Simulation summary

Formula & Symmetry & Case & Method & Remark & Ge 2p ΔBE (initial state, defective minus perfect crystal, 2-atom average at 4.2 Å from the defect center) [eV] & Ge 2p ΔBE (initial state, defective minus perfect crystal, 2-atom average at 4.4 Å from the defect center) [eV] & Initial-state shift in Ge 2p core-electron binding energy (ΔCEBE) from its perfect-crystal value, for a single atom 4.5 Å from the defect center [eV] & Initial-state shift in Ge 2p core-electron binding energy (ΔCEBE) from its perfect-crystal value, for a single atom 4.9 Å from the defect center [eV] \\
\hline
diamond-cubic Ge & Fd-3m & S on Ge's site next to interstitial F, at the measured lattice, charge -1 & DFT (r2SCAN) & such values missed their lab check; one k-point can split like atoms by about 0.3 eV & -0.26 & -0.21 & -0.68 & -0.15 \\